DFT results

[LAK on r²SCAN geometries] amorphous In-Zn oxide (In:Zn = 2:1), O atom (bonded to 4 In; 3.28 Å from the defect) at an O vacancy holding one H (charge +1; as H on metal; the missing O was bonded to 2 In and 2 Zn; nearest metals In at 2.1 Å, Zn at 2.2 Å, Zn at 2.6 Å, In at 2.6 Å and Zn at 3.3 Å) (remark: such values missed their lab check; a learned potential made the glass): C_Q(¹⁷O) = -2.20 MHz
[r²SCAN] low-density non-crystalline InGaZnO4 (mass density 5.53 g/cm³), O atom (bonded to 2 In and 1 Zn; 3.87 Å from the defect) at an O vacancy (charge 0; the missing O was bonded to 3 In; nearest metals In at 1.8 Å, In at 2.3 Å, In at 2.3 Å, Ga at 3.6 Å and Zn at 3.6 Å) (remark: such values missed their lab check; a learned potential made the glass): C_Q(¹⁷O) = 3.69 MHz, quadrupolar asymmetry parameter η_Q = 0.77
[HSE06 on r²SCAN geometries] amorphous Ga-Zn oxide (Ga:Zn = 1:1), O atom (bonded to 2 Ga and 1 Zn; 3.12 Å from the defect) at interstitial H (charge -1; as a hydroxyl; nearest metals Zn at 2.3 Å, Ga at 2.3 Å, Ga at 2.5 Å, Ga at 3.2 Å and Zn at 3.3 Å) (remark: such values missed their lab check; a learned potential made the glass; it may ionize in a larger cell; metals trap two of the electrons, and in HSE06 such forms are almost never as stable as charge +1; includes a lasting rearrangement of the glass): C_Q(¹⁷O) = 5.86 MHz
[HSE06 on r²SCAN geometries] a-InGaO (In:Ga = 3:1), O atom (bonded to 3 In; 2.65 Å from the defect) at an O vacancy (charge +2; the missing O was bonded to 3 In and 1 Ga; nearest metals Ga at 1.9 Å, In at 2.3 Å, In at 2.5 Å, In at 2.5 Å and In at 3.4 Å) (remark: such values missed their lab check; a learned potential made the glass; includes a lasting rearrangement of the glass): C_Q(¹⁷O) = 5.28 MHz